B2GP-PLYP-D3(BJ)//ωB97X-D3(BJ) predicts that the gas-phase dissociative ionization e⁻ + InMe2(NiPr2) → InMe2⁺ + NiPr2 + 2 e⁻ (remark: not checked against measurements) has a thermochemical threshold energy at 0 K of 8.51 eV.
r2SCAN-D4//ωB97X-D3(BJ) gives the gas-phase dissociative electron attachment e⁻ + InH2(hmds) → InH2⁻ + hmds (hmds: bis(trimethylsilyl)amido) (remark: not checked against measurements) a thermochemical threshold energy at 0 K of 1.94 eV.
PBE0-D3(BJ)//ωB97X-D3(BJ) predicts that F⁻ production by DEA to gas-phase InFBr with InBr as the neutral fragment (remark: not checked against measurements) has a thermochemical threshold energy at 0 K of -0.49 eV.
PBE0-D3(BJ)//ωB97X-D3(BJ) predicts that dissociative electron capture by gaseous TiCl(OH)₃ to give Ti(OH)₃⁻ and atomic chlorine (remark: not checked against measurements) has a thermochemical threshold energy at 0 K of 4.13 eV.
ωB97M-V//ωB97X-D3(BJ) predicts that the gas-phase EI fragmentation pathway TiF(NH₂) + e⁻ → [TiF]⁺ + NH₂ + 2e⁻ (remark: not checked against measurements) has a thermochemical threshold energy at 0 K of 10.82 eV.
r2SCAN-D4//ωB97X-D3(BJ) predicts that the gas-phase dissociative electron attachment e⁻ + SiCl2(NEtMe) → SiCl2⁻ + NEtMe (remark: not checked against measurements) has a thermochemical threshold energy at 0 K of 0.97 eV.
B2GP-PLYP-D3(BJ)//ωB97X-D3(BJ) gives O⁻ production by DEA to gas-phase SnOF₂ with SnF₂ as the neutral fragment (remark: not checked against measurements) a thermochemical threshold energy at 0 K of 0.51 eV.
PBE0-D3(BJ)//ωB97X-D3(BJ) gives the gas-phase ion-pair formation e⁻ + MoCl4(NEt2) → MoCl3(NEt2)⁺ + Cl⁻ + e⁻ (remark: not checked against measurements) a thermochemical threshold energy at 0 K of 6.17 eV.
ωB97M-V//ωB97X-D3(BJ) predicts that the gas-phase dissociative electron attachment e⁻ + TaMe2 → TaMe⁻ + CH3 (remark: not checked against measurements) has a thermochemical threshold energy at 0 K of 2.56 eV.
r2SCAN-D4//ωB97X-D3(BJ) gives the gas-phase ion-pair formation e⁻ + FeCp → Fe⁺ + Cp⁻ + e⁻ (remark: not checked against measurements; a ground state's spin is unsure) a thermochemical threshold energy at 0 K of 8.95 eV.
CCSD(T)//ωB97X-D3(BJ) gives electron-impact ion-pair formation from gas-phase SeO₂Cl₂ giving rearranged SeO₂Cl⁺ and Cl⁻ (remark: not checked against measurements) a thermochemical threshold energy at 0 K of 8.15 eV.
CCSD(T)//ωB97X-D3(BJ) gives gas-phase CF₃⁺ formation via e⁻ + SiH(CF₃) → SiH + CF₃⁺ + 2e⁻ (remark: not checked against measurements) a thermochemical threshold energy at 0 K of 12.08 eV.
r2SCAN-D4//ωB97X-D3(BJ) predicts that the Br⁻ + MoO₂Cl⁺ ion-pair channel of gas-phase MoO₂ClBr under electron impact (remark: not checked against measurements) has a thermochemical threshold energy at 0 K of 9.68 eV.
ωB97M-V//ωB97X-D3(BJ) predicts that the gas-phase dissociative ionization e⁻ + WF5(OiPr) → WF5 + OiPr⁺ (rearranged) + 2 e⁻ (remark: not checked against measurements) has a thermochemical threshold energy at 0 K of 9.43 eV.
ωB97M-V//ωB97X-D3(BJ) predicts that the gas-phase electron-impact dissociative ionization TiF₃Cl + e⁻ → F⁺ + TiF₂Cl + 2e⁻ (remark: not checked against measurements) has a thermochemical threshold energy at 0 K of 22.86 eV.
PBE0-D3(BJ)//ωB97X-D3(BJ) gives the gas-phase dissociative ionization e⁻ + Fe(iPr-amd) → Fe⁺ + iPr-amd + 2 e⁻ (iPr-amd: N,N'-diisopropylacetamidinato) (remark: not checked against measurements; a ground state's spin is unsure) a thermochemical threshold energy at 0 K of 10.58 eV.
PBE0-D3(BJ)//ωB97X-D3(BJ) gives the F⁻ + NbF₄(C₂H₄)⁺ ion-pair channel of gas-phase NbF₅(C₂H₄) under electron impact (remark: not checked against measurements) a thermochemical threshold energy at 0 K of 9.45 eV.
r2SCAN-D4//ωB97X-D3(BJ) predicts that H⁻ production by DEA to gas-phase NiHI with NiI as the neutral fragment (remark: not checked against measurements; an electronic state is unsure) has a thermochemical threshold energy at 0 K of 1.90 eV.
PBE0-D3(BJ)//ωB97X-D3(BJ) gives the gas-phase dissociative ionization e⁻ + InH3(NCMe) → InH2(NCMe)⁺ + H + 2 e⁻ (NCMe: acetonitrile) (remark: not checked against measurements) a thermochemical threshold energy at 0 K of 8.35 eV.
CCSD(T)//ωB97X-D3(BJ) gives the gas-phase electron-impact dissociative ionization CF₃Br + e⁻ → Br⁺ + CF₃ + 2e⁻ a thermochemical threshold energy at 0 K of 14.63 eV.
B2GP-PLYP-D3(BJ)//ωB97X-D3(BJ) gives dissociative electron capture by gaseous RuOBr₂ to give RuOBr⁻ and atomic bromine (remark: not checked against measurements; a ground state's spin is unsure) a thermochemical threshold energy at 0 K of 0.89 eV.
B2GP-PLYP-D3(BJ)//ωB97X-D3(BJ) predicts that the gas-phase dissociative electron attachment e⁻ + Ga(SMe)3 → Ga(SMe)2 + SMe⁻ (remark: not checked against measurements) has a thermochemical threshold energy at 0 K of 1.63 eV.
PBE0-D3(BJ)//ωB97X-D3(BJ) gives the gas-phase dissociative electron attachment e⁻ + VH2 → VH⁻ + H (remark: not checked against measurements) a thermochemical threshold energy at 0 K of 1.87 eV.
B2GP-PLYP-D3(BJ)//ωB97X-D3(BJ) predicts that the gas-phase electron-impact dissociative ionization CoOBr + e⁻ → Br⁺ + CoO + 2e⁻ (remark: not checked against measurements; spin-contaminated) has a thermochemical threshold energy at 0 K of 15.83 eV.